HSE06 on r2SCAN geometries gives an O atom (bonded to 1 In, 1 Ga and 1 Zn; 2.83 Å from the defect) at an O vacancy holding one H (charge -1; as H on metal; the missing O was bonded to 2 Ga and 1 Zn; nearest metals Zn at 1.6 Å, Ga at 1.8 Å, Ga at 1.9 Å, Zn at 3.2 Å and In at 3.3 Å) in amorphous InGaZnO$_{4}$ (remark: such values missed their lab check; a learned potential made the glass; it may ionize in a larger cell; metals trap two of the electrons, and in HSE06 such forms are almost never as stable as charge +1) a ¹⁷O quadrupolar coupling constant C_Q of 4.12 MHz.